DFT results

At the r2SCAN+rVV10 level, Li3S4Ta in I-42m shows a total magnetic moment per atom of 0.00 μB/atom. At the r2SCAN+rVV10 level, Hf2LaO6Rb in Pmc21 shows an E_f of -3.60 eV atom⁻¹. According to r2SCAN+rVV10, BiCl12Cs4Sb in R-3m has a calculated energy band gap of 0.46 eV. At the r2SCAN+U level, KBaFeO3 in Cmce shows a total magnetic moment per atom of 0.00 μB/atom.